| compound | space group | system | theory | remark | overall reaction energy per atom removed [eV] |
|---|---|---|---|---|---|
| AgCl (100) surface | - | reaction Ag* + Cl* + DME(g) → Ag vacancy + AgCl(DME)(g) (DME = 1,2-dimethoxyethane) at a top Ag atom (originally bonded to 4 Cl), periodic surface cell, 1.81 nm² in area | rev-vdW-DF2//r2SCAN+rVV10 | not checked against measurements; the whole slab distorted, so it may not be the real surface | 1.35 |
| HfOF2 in amorphous form | - | reaction Hf* + 4 F* + 3 HNMe2(g) → Hf vacancy + HfF(NMe2)3(g) + 3 HF(g) at a top Hf atom (originally bonded to 6 F), periodic surface cell, 1.39 nm² in area | rev-vdW-DF2//r2SCAN+rVV10 | r2SCAN+rVV10 missed its lab check on which materials etch; one site of one small amorphous model | 5.56 |
| 6-coordinate surface site on α-AlF3(01-12) | - | reaction Al* + 3 F* + 2 Htfac(g) → Al vacancy + AlF(tfac)2(g) + 2 HF(g) (tfac = trifluoroacetylacetonate) at a top Al atom (originally bonded to 6 F), periodic surface cell, 1.92 nm² in area | r2SCAN+rVV10 | this method missed its lab check on which materials etch | 4.69 |
| BaF2 (111) surface | - | reaction Ba* + 2 F* + CO(g) → Ba vacancy + BaF2(CO)(g) at a top Ba atom (originally bonded to 7 F), periodic surface cell, 1.48 nm² in area | rev-vdW-DF2//r2SCAN+rVV10 | not checked against measurements | 5.26 |
| β-ZrF4(100) with one added ZrF4 unit | - | reaction Zr* + 4 F* + NH3(g) → ZrF3(NH2)(g) + HF(g) at the added Zr atom (originally bonded to 6 F), 1.54 nm² cell | ωB97M-V//r2SCAN+rVV10 | r2SCAN+rVV10 missed its lab check on which materials etch | 3.26 |
| CaF2(111) | - | reaction Ca* + 2 F* + 2 SiH4(g) → Ca vacancy + CaH2(g) + 2 SiH3F(g) at a top Ca atom (originally bonded to 7 F), 1.52 nm² cell | r2SCAN+rVV10 | this method missed its lab check on which materials etch | 8.92 |
| FeCl2 (10-14) surface | - | reaction Fe* + 2 Cl* + 2 pyridine(g) → Fe vacancy + FeCl2(py)2(g) (py = pyridine) at a top Fe atom (originally bonded to 5 Cl), periodic surface cell, 1.50 nm² in area | r2SCAN+rVV10 | not checked against measurements; includes a rearrangement of the surface; the vacancy's form may be peculiar to r2SCAN+rVV10 | -0.23 |
| bulk solid PbF2 | Fm-3m | etch reaction PbF2(s) + 2 C2H6(g) → Pb(C2H5)2(g) + 2 HF(g) | ωB97M-V//r2SCAN+rVV10 | only r2SCAN+rVV10 has a lab check's verdict | 5.56 |
| bulk solid FeF3 | R-3c | etch reaction FeF3(s) + 2 Hacac(g) → FeF(acac)2(g) + 2 HF(g) | rev-vdW-DF2//r2SCAN+rVV10 | only r2SCAN+rVV10 has a lab check's verdict | 1.28 |
| fluorinated bixbyite Y2O3(111), with 3.1 F per nm² | - | reaction Y* + 3 F* + 3 HI(g) → Y vacancy + YI3(g) + 3 HF(g) at a top Y atom (originally bonded to 3 O and 3 F), 1.94 nm² cell | ωB97M-V//r2SCAN+rVV10 | r2SCAN+rVV10 missed its lab check on which materials etch | 9.31 |
| β-ZrF4(-111) slab | - | reaction Zr* + 4 F* + 3 H2(g) → Zr vacancy + ZrH3F(g) + 3 HF(g) at a top Zr atom (originally bonded to 6 F), periodic surface cell, 1.80 nm² in area | ωB97M-V//r2SCAN+rVV10 | r2SCAN+rVV10 missed its lab check on which materials etch | 9.46 |
| bulk CoO | Fm-3m | etch reaction CoO(s) + 2 HCl(g) + 2 PMe3(g) → CoCl2(PMe3)2(g) + H2O(g) | HSE06-D3(BJ)//r2SCAN+rVV10 | only r2SCAN+rVV10 has a lab check's verdict; another spin state is close in energy | -2.24 |
| fluorinated rutile SnO2(110), with 9.3 F per nm² | - | reaction Sn* + 4 F* + PEt3(g) → Sn vacancy + SnF4(PEt3)(g) at a top Sn atom (originally bonded to 5 O and 1 F), 1.29 nm² cell | HSE06-D3(BJ)//r2SCAN+rVV10 | not checked against measurements; sensitive to the slab's thickness | 4.11 |
| bulk solid MgCl2 | R-3m | etch reaction MgCl2(s) + 2 Hacnac(g) → Mg(acnac)2(g) + 2 HCl(g) (acnac = 4-iminopent-2-en-2-olate) | ωB97M-V//r2SCAN+rVV10 | only r2SCAN+rVV10 has a lab check's verdict | 2.16 |
| fluorinated bixbyite In2O3(111), with 3.4 F per nm² | - | reaction In* + 3 F* + 3 SiI4(g) → In vacancy + InI3(g) + 3 SiFI3(g) at a top In atom (originally bonded to 3 O and 3 F), 1.78 nm² cell | RPBE//r2SCAN+rVV10 | r2SCAN+rVV10 missed its lab check on which materials etch | -0.25 |
| LaCl3 (10-10) surface | - | reaction La* + 3 Cl* + H2(g) → La vacancy + LaHCl2(g) + HCl(g) at a top La atom (originally bonded to 8 Cl), periodic surface cell, 1.96 nm² in area | RPBE//r2SCAN+rVV10 | r2SCAN+rVV10 missed its lab check on which materials etch | 4.54 |
| ZnF2 (101) surface | - | reaction Zn* + 2 F* + 2 SiCl4(g) → Zn vacancy + ZnCl2(g) + 2 SiFCl3(g) at a top Zn atom (originally bonded to 5 F), periodic surface cell, 1.32 nm² in area | ωB97M-V//r2SCAN+rVV10 | r2SCAN+rVV10 missed its lab check on which materials etch | 1.21 |
| bulk SnF4 | I4/mmm | etch reaction SnF4(s) + 3 HNMe2(g) → SnF(NMe2)3(g) + 3 HF(g) | HSE06-D3(BJ)//r2SCAN+rVV10 | only r2SCAN+rVV10 has a lab check's verdict | 3.06 |
| bulk solid GaF3 | R-3c | etch reaction GaF3(s) + 3 H(Me2amd)(g) → Ga(Me2amd)3(g) + 3 HF(g) (Me2amd = N,N'-dimethylacetamidinate) | HSE06-D3(BJ)//r2SCAN+rVV10 | only r2SCAN+rVV10 has a lab check's verdict | 2.49 |
| clean β-Ga2O3(010) surface | - | reaction Ga* + 3 HCl(g) + PEt3(g) → Ga vacancy holding 3 H + GaCl3(PEt3)(g) at a top Ga atom (originally bonded to 3 O), periodic surface cell, 1.37 nm² in area | ωB97M-V//r2SCAN+rVV10 | not checked against measurements; the surface is metastable, as it has a lower form | -5.59 |
| ScF3(100) at its fivefold site | - | reaction Sc* + 3 F* + H2O(g) → Sc vacancy + ScF2(OH)(g) + HF(g) at a top Sc atom (originally bonded to 5 F), 1.62 nm² cell | ωB97M-V//r2SCAN+rVV10 | r2SCAN+rVV10 missed its lab check on which materials etch; includes a rearrangement of the surface; the vacancy's form may be peculiar to r2SCAN+rVV10 | 6.01 |
| chlorinated m-HfO2(-111), Cl areal density 9.2 × 10¹⁴ cm⁻² | - | reaction Hf* + 4 Cl* + dmpe(g) → Hf vacancy + HfCl4(dmpe)(g) (dmpe = 1,2-bis(dimethylphosphino)ethane) at a top Hf atom (originally bonded to 4 O and 3 Cl), periodic surface cell, 1.31 nm² in area | r2SCAN+rVV10 | not checked against measurements; includes the strain of a crowded layer; may include a rearrangement of the surface | -0.49 |
| fluorinated monoclinic HfO2(-111) surface at a F coverage of 18.3 nm⁻² | - | reaction Hf* + 4 F* + SiH4(g) → Hf vacancy + HfHF3(g) + SiH3F(g) at a top Hf atom (originally bonded to 6 F; already out on the surface, 6.3 Å from its lattice site), 1.31 nm² supercell with the surface rebuilt | RPBE//r2SCAN+rVV10 | r2SCAN+rVV10 missed its lab check on which materials etch; the surface has many rebuilt forms, and lower ones may exist; the surface is metastable, as it has a lower form | 1.92 |
| YF3(010) with one added YF3 unit | - | reaction Y* + 3 F* + 2 Al(CH3)3(g) → YF(CH3)2(g) + 2 AlF(CH3)2(g) at the added Y atom (originally bonded to 6 F), 1.66 nm² cell | ωB97M-V//r2SCAN+rVV10 | r2SCAN+rVV10 missed its lab check on which materials etch | 4.61 |
| MnCl2 (10-14) surface | - | reaction Mn* + 2 Cl* + CF3COOH(g) → Mn vacancy + MnCl(CF3COO)(g) + HCl(g) at a top Mn atom (originally bonded to 5 Cl), periodic surface cell, 1.58 nm² in area | r2SCAN+rVV10 | this method missed its lab check on which materials etch | 3.01 |